## PbNi2O3 (Cmmm), fixed PbPd2O3 cell
DFT (r2SCAN) results
density of states N(E) averaged over approximately E_F ± 0.2 eV: 0.507 states/eV per atom
degree of spin polarisation around E_F: -44.23 %
max. atomic spin moment m_s: 1.218 Bohr magnetons

## ZrSnSe4, atomically thin sheet, in-plane uniaxial ε = +4.8%, ⊥ shortest lattice translation, other dimensions kept constant
RPBE results
density of states N(E) averaged over approximately E_F ± 0.2 eV: 0.250 states/eV per atom
energy relative to the unstrained structure: 14.02 meV per atom
2D uniaxial stress σ (positive in tension): 2.085 N/m

## NaCl-type ZrAs
WC results
density of states N(E) averaged over approximately E_F ± 0.2 eV: 0.492 states/eV per atom
avg. Fermi velocity v_F: 7.430 10⁵ m/s
arithmetic mean of the Voigt and Reuss shear moduli: 67.76 GPa
Hill-averaged Young's modulus: 173.8 GPa
energy per atom referenced to the P63/mmc structure: 60.30 meV per atom
Hill-averaged Poisson ratio: 0.282

## beta-Ti3Au (Pm-3n)
DFT-PBEsol results
remark: doubtful: the average over energy may be far from the value at the Fermi level itself, and can even change the other way
density of states N(E) averaged over approximately E_F ± 0.2 eV: 0.963 states/eV per atom

## VSnSe4 (P3m1), under 1.5 GPa
PBE+D3(BJ) results
density of states N(E) averaged over approximately E_F ± 0.2 eV: 0.406 states/eV per atom
degree of spin polarisation around E_F: 69.53 %
max. atomic spin moment m_s: 1.264 Bohr magnetons

## CsCl-type TiRu
DFT (r2SCAN) results
density of states N(E) averaged over approximately E_F ± 0.2 eV: 0.233 states/eV per atom
avg. Fermi velocity v_F: 6.961 10⁵ m/s

## tetragonal WSi2
rev-vdW-DF2 results
density of states N(E) averaged over approximately E_F ± 0.2 eV: 0.092 states/eV per atom

## NbVN2 (P3m1), +0.5% biaxial strain in the (0001) plane
AM05 results
density of states N(E) averaged over approximately E_F ± 0.2 eV: 0.392 states/eV per atom

## rock-salt TiN (Fm-3m), +3% biaxial strain in the (110) plane
DFT-PBEsol results
density of states N(E) averaged over approximately E_F ± 0.2 eV: 0.428 states/eV per atom
avg. Fermi velocity v_F: 6.880 10⁵ m/s
energy relative to the unstrained structure: 30.14 meV per atom
mean in-plane normal stress in the tension-positive convention: 16.57 GPa

## L10 PdZn (P4/mmm), +2% uniaxial strain along [100]
DFT-PBEsol results
density of states N(E) averaged over approximately E_F ± 0.2 eV: 0.241 states/eV per atom
avg. Fermi velocity v_F: 9.830 10⁵ m/s
energy relative to the unstrained structure: 2.567 meV per atom
uniaxial normal stress (compression negative): 2.689 GPa

## ThAu2 (P6/mmm)
DFT-PBEsol results
density of states N(E) averaged over approximately E_F ± 0.2 eV: 0.601 states/eV per atom
avg. Fermi velocity v_F: 4.949 10⁵ m/s

## L12 Cu3Al
WC results
density of states N(E) averaged over approximately E_F ± 0.2 eV: 0.304 states/eV per atom
avg. Fermi velocity v_F: 10.31 10⁵ m/s